[binary-encounter-Bethe (BEB) theory on G0W0 levels//ωB97X-D3(BJ)] gaseous ScCl2(NMe2), name: dichloro(dimethylamido)scandium (remark: not checked against measurements): total electron-impact ionization cross section at 10 eV = 0.106 Å², total electron-impact ionization cross section at 12 eV = 0.591 Å², total electron-impact ionization cross section at 15 eV = 3.09 Å², total electron-impact ionization cross section at 20 eV = 7.51 Å², total electron-impact ionization cross section at 30 eV = 13.5 Å², total electron-impact ionization cross section at 50 eV = 18.1 Å²
[binary-encounter-Bethe (BEB) theory on G0W0 levels//ωB97X-D3(BJ)] gaseous H2Se, name: hydrogen selenide (remark: not checked against measurements): total electron-impact ionization cross section at 10 eV = 0.0699 Å², total electron-impact ionization cross section at 12 eV = 0.503 Å², total electron-impact ionization cross section at 15 eV = 1.30 Å², total electron-impact ionization cross section at 20 eV = 2.70 Å², total electron-impact ionization cross section at 30 eV = 4.34 Å², total electron-impact ionization cross section at 50 eV = 5.30 Å²
[binary-encounter-Bethe (BEB) theory on G0W0 levels//ωB97X-D3(BJ)] gaseous FeI2(CO), name: carbonyldiiodoiron (remark: not checked against measurements): total electron-impact ionization cross section at 10 eV = 0.205 Å², total electron-impact ionization cross section at 12 eV = 2.04 Å², total electron-impact ionization cross section at 15 eV = 4.92 Å², total electron-impact ionization cross section at 20 eV = 8.64 Å², total electron-impact ionization cross section at 30 eV = 13.5 Å², total electron-impact ionization cross section at 50 eV = 16.7 Å²
[binary-encounter-Bethe (BEB) theory on G0W0 levels//ωB97X-D3(BJ)] gaseous SiHF, name: fluorosilylene (remark: not checked against measurements): total electron-impact ionization cross section at 10 eV = 0.0431 Å², total electron-impact ionization cross section at 12 eV = 0.413 Å², total electron-impact ionization cross section at 15 eV = 0.921 Å², total electron-impact ionization cross section at 20 eV = 1.93 Å², total electron-impact ionization cross section at 30 eV = 3.41 Å², total electron-impact ionization cross section at 50 eV = 4.54 Å²